DFT results

Calculations on Ni3Co8 in C2/m with r²SCAN yield a second-order elastic constant C46 of -2.4 GPa. With r²SCAN, we obtain for FeUB4 in Pbam a second-order elastic constant C44 of 177 GPa, a second-order elastic constant C55 of 188 GPa and a second-order elastic constant C66 of 238 GPa. Calculations on ZrMo in Imma with r²SCAN yield a second-order elastic constant C11 of 269 GPa, a second-order elastic constant C12 of 103 GPa, a second-order elastic constant C13 of 81.8 GPa, a second-order elastic constant C22 of 208 GPa, a second-order elastic constant C23 of 118 GPa and a second-order elastic constant C33 of 230 GPa. With r²SCAN, we obtain for WPdB in Cmcm a second-order elastic constant C11 of 343 GPa, a second-order elastic constant C12 of 249 GPa, a second-order elastic constant C13 of 233 GPa, a second-order elastic constant C22 of 323 GPa, a second-order elastic constant C23 of 227 GPa and a second-order elastic constant C33 of 376 GPa. With r²SCAN, we obtain for In3Zn2Ba3 in Cmcm a second-order elastic constant C44 of 12.1 GPa, a second-order elastic constant C55 of 25.1 GPa and a second-order elastic constant C66 of 11.8 GPa. Calculations on C6H4N2O7 in P2_1 with r2SCAN+rVV10 yield a second-order elastic constant C44 of 15.0 GPa, a second-order elastic constant C55 of 18.1 GPa, a second-order elastic constant C66 of 14.0 GPa, a second-order elastic constant C15 of 14.0 GPa, a second-order elastic constant C25 of -3.5 GPa and a second-order elastic constant C35 of 9.9 GPa. Calculations on Cu5Pd4Ge in P-1 with r²SCAN yield a second-order elastic constant C44 of 70.2 GPa, a second-order elastic constant C55 of 57.6 GPa, a second-order elastic constant C66 of 47.3 GPa, a second-order elastic constant C14 of 17.8 GPa, a second-order elastic constant C15 of 21.0 GPa and a second-order elastic constant C16 of -13.9 GPa. With r2SCAN+rVV10, we obtain for AgMo6Te6 in C2/m a second-order elastic constant C46 of 2.6 GPa.